Task: estimate the PBEsol result for La₆MoO₁₂ (space group R-3) (pressure: 2 GPa) (remark: without LO-TO splitting).
Answer: ω_max(Γ) 720 cm-1